[binary-encounter-Bethe (BEB) theory on Hartree-Fock orbitals with an ωB97M-V threshold] gaseous Al(OEt), name: ethoxoaluminium (remark: not checked against measurements): total electron-impact ionization cross section Q_ion(10 eV) = 0.349 Å², total electron-impact ionization cross section Q_ion(12 eV) = 0.961 Å², total electron-impact ionization cross section Q_ion(15 eV) = 2.15 Å², total electron-impact ionization cross section Q_ion(20 eV) = 4.32 Å², total electron-impact ionization cross section Q_ion(30 eV) = 7.32 Å², total electron-impact ionization cross section Q_ion(50 eV) = 9.60 Å²
[binary-encounter-Bethe (BEB) theory on Hartree-Fock orbitals with an ωB97M-V threshold] gaseous SeH, name: selenium monohydride (remark: not checked against measurements): total electron-impact ionization cross section Q_ion(10 eV) = 0.0219 Å², total electron-impact ionization cross section Q_ion(12 eV) = 0.436 Å², total electron-impact ionization cross section Q_ion(15 eV) = 1.25 Å², total electron-impact ionization cross section Q_ion(20 eV) = 2.50 Å², total electron-impact ionization cross section Q_ion(30 eV) = 3.87 Å², total electron-impact ionization cross section Q_ion(50 eV) = 4.68 Å²
[binary-encounter-Bethe (BEB) theory on Hartree-Fock orbitals with an ωB97M-V threshold] gaseous IrH(CO), name: carbonylhydridoiridium (remark: not checked against measurements; Hartree-Fock's electronic state may differ from DFT's): total electron-impact ionization cross section Q_ion(10 eV) = 0.311 Å², total electron-impact ionization cross section Q_ion(12 eV) = 1.01 Å², total electron-impact ionization cross section Q_ion(15 eV) = 2.27 Å², total electron-impact ionization cross section Q_ion(20 eV) = 4.25 Å², total electron-impact ionization cross section Q_ion(30 eV) = 7.08 Å², total electron-impact ionization cross section Q_ion(50 eV) = 9.29 Å²
[binary-encounter-Bethe (BEB) theory on Hartree-Fock orbitals with an ωB97M-V threshold] gaseous SiH3(NHtBu), name: (tert-butylamino)silane (remark: not checked against measurements): total electron-impact ionization cross section Q_ion(10 eV) = 0.186 Å², total electron-impact ionization cross section Q_ion(12 eV) = 0.501 Å², total electron-impact ionization cross section Q_ion(15 eV) = 1.78 Å², total electron-impact ionization cross section Q_ion(20 eV) = 5.49 Å², total electron-impact ionization cross section Q_ion(30 eV) = 11.2 Å², total electron-impact ionization cross section Q_ion(50 eV) = 15.8 Å²
[binary-encounter-Bethe (BEB) theory on Hartree-Fock orbitals with an ωB97M-V threshold] gaseous SnF(dmamp), name: (1-dimethylamino-2-methyl-2-propoxo)fluorotin (remark: not checked against measurements): total electron-impact ionization cross section Q_ion(10 eV) = 0.267 Å², total electron-impact ionization cross section Q_ion(12 eV) = 0.802 Å², total electron-impact ionization cross section Q_ion(15 eV) = 2.31 Å², total electron-impact ionization cross section Q_ion(20 eV) = 6.78 Å², total electron-impact ionization cross section Q_ion(30 eV) = 14.1 Å², total electron-impact ionization cross section Q_ion(50 eV) = 20.7 Å²
[binary-encounter-Bethe (BEB) theory on Hartree-Fock orbitals with an ωB97M-V threshold] gaseous AsMe2(NCO), name: (isocyanato)dimethylarsine (remark: not checked against measurements): total electron-impact ionization cross section Q_ion(10 eV) = 0.159 Å², total electron-impact ionization cross section Q_ion(12 eV) = 0.595 Å², total electron-impact ionization cross section Q_ion(15 eV) = 1.60 Å², total electron-impact ionization cross section Q_ion(20 eV) = 4.21 Å², total electron-impact ionization cross section Q_ion(30 eV) = 8.48 Å², total electron-impact ionization cross section Q_ion(50 eV) = 12.2 Å²
[binary-encounter-Bethe (BEB) theory on Hartree-Fock orbitals with an ωB97M-V threshold] gaseous Co(SiH3)(CO), name: carbonyl(silyl)cobalt (remark: not checked against measurements; its ionization threshold is unsure; Hartree-Fock's electronic state may differ from DFT's): total electron-impact ionization cross section Q_ion(10 eV) = 0.387 Å², total electron-impact ionization cross section Q_ion(12 eV) = 1.03 Å², total electron-impact ionization cross section Q_ion(15 eV) = 2.50 Å², total electron-impact ionization cross section Q_ion(20 eV) = 4.62 Å², total electron-impact ionization cross section Q_ion(30 eV) = 7.77 Å², total electron-impact ionization cross section Q_ion(50 eV) = 10.1 Å²
[binary-encounter-Bethe (BEB) theory on Hartree-Fock orbitals with an ωB97M-V threshold] gaseous Si(CF3), name: (trifluoromethyl)silicon (remark: not checked against measurements): total electron-impact ionization cross section Q_ion(10 eV) = 0.289 Å², total electron-impact ionization cross section Q_ion(12 eV) = 0.665 Å², total electron-impact ionization cross section Q_ion(15 eV) = 1.32 Å², total electron-impact ionization cross section Q_ion(20 eV) = 2.34 Å², total electron-impact ionization cross section Q_ion(30 eV) = 4.45 Å², total electron-impact ionization cross section Q_ion(50 eV) = 6.51 Å²
[binary-encounter-Bethe (BEB) theory on Hartree-Fock orbitals with an ωB97M-V threshold] gaseous RuCl2(CO)2, name: dicarbonyldichlororuthenium (remark: not checked against measurements; Hartree-Fock's electronic state may differ from DFT's): total electron-impact ionization cross section Q_ion(10 eV) = 0.0785 Å², total electron-impact ionization cross section Q_ion(12 eV) = 0.597 Å², total electron-impact ionization cross section Q_ion(15 eV) = 2.12 Å², total electron-impact ionization cross section Q_ion(20 eV) = 5.11 Å², total electron-impact ionization cross section Q_ion(30 eV) = 9.94 Å², total electron-impact ionization cross section Q_ion(50 eV) = 14.3 Å²
[binary-encounter-Bethe (BEB) theory on Hartree-Fock orbitals with an ωB97M-V threshold] gaseous InCl2(OPh), name: dichloro(phenoxo)indium (remark: not checked against measurements): total electron-impact ionization cross section Q_ion(10 eV) = 0.403 Å², total electron-impact ionization cross section Q_ion(12 eV) = 1.12 Å², total electron-impact ionization cross section Q_ion(15 eV) = 3.13 Å², total electron-impact ionization cross section Q_ion(20 eV) = 7.84 Å², total electron-impact ionization cross section Q_ion(30 eV) = 14.7 Å², total electron-impact ionization cross section Q_ion(50 eV) = 20.9 Å²
[binary-encounter-Bethe (BEB) theory on Hartree-Fock orbitals with an ωB97M-V threshold] gaseous MoMeF3, name: trifluoro(methyl)molybdenum (remark: not checked against measurements; Hartree-Fock's electronic state may differ from DFT's): total electron-impact ionization cross section Q_ion(10 eV) = 0.0718 Å², total electron-impact ionization cross section Q_ion(12 eV) = 0.263 Å², total electron-impact ionization cross section Q_ion(15 eV) = 0.702 Å², total electron-impact ionization cross section Q_ion(20 eV) = 2.05 Å², total electron-impact ionization cross section Q_ion(30 eV) = 5.09 Å², total electron-impact ionization cross section Q_ion(50 eV) = 8.09 Å²
[binary-encounter-Bethe (BEB) theory on Hartree-Fock orbitals with an ωB97M-V threshold] gaseous NBr2, name: nitrogen dibromide (remark: not checked against measurements): total electron-impact ionization cross section Q_ion(10 eV) = 0.0302 Å², total electron-impact ionization cross section Q_ion(12 eV) = 0.432 Å², total electron-impact ionization cross section Q_ion(15 eV) = 1.75 Å², total electron-impact ionization cross section Q_ion(20 eV) = 4.00 Å², total electron-impact ionization cross section Q_ion(30 eV) = 6.85 Å², total electron-impact ionization cross section Q_ion(50 eV) = 9.01 Å²